Task: estimate the transition-state theory on rev-vdW-DF2//r2SCAN+rVV10 (no better than guessing on published processes) result for the initial uptake of tricarbonyl(trimethylenemethane)ruthenium after the inhibitor aniline (100 Pa; a full layer wherever it stays) on bare NiSi(010), in the setting Pnma, whose b is the shortest axis versus amorphous SiO2 with 4.1 OH per nm² (precursor at 10 Pa) (remark: this method missed its lab check on sticking probabilities; first steps on ideal surfaces, not a film's selectivity; one patch of a glass that a learned potential made; the limits are for a further step that takes 1 s or no time; the reference surface relaxed to a lower form; the slab has a lower form; this approach missed its lab check on selectivity; uptake on NiSi(010) is rough).
Answer: log₁₀ of uptake rate on NiSi(010) over SiO2 (lower limit, 150 °C) -16.5, log₁₀ of uptake rate on NiSi(010) over SiO2 (lower limit, 250 °C) -16.3, log₁₀ of uptake rate on NiSi(010) over SiO2 (lower limit, 350 °C) -15.9, upper-bound log10 uptake-rate ratio NiSi(010)/SiO2 at 150 °C -5.6, upper-bound log10 uptake-rate ratio NiSi(010)/SiO2 at 250 °C -2.5 and upper-bound log10 uptake-rate ratio NiSi(010)/SiO2 at 350 °C -0.3